Simulation summary

compound; symmetry; system; theory; remark; surface energy σ [J m-2]; experiment
GaSiTi2; Pmc21; (010) slab, 5.1 Å thick film; SevenNet-l3i5 (machine-learned potential); -; 1.73; -
rhombohedral bismuth; R-3m; (10-11) slab, 7.6 Å thick film; LDA (VWN); doubtful: it includes the strain energy of another functional's geometry; 0.46; Bi (phase not stated): mean surface energy 0.55 J/m² (523 K, approximate value)
AsGePZn; R3m; (11-20) slab, 7.8 Å thick film; PET-OMAD-S (machine-learned potential); -; 0.70; -
RbS2Y; R-3m; (11-20) slab, 6.1 Å thick film; LAK; doubtful: it includes the strain energy of another functional's geometry; 0.80; -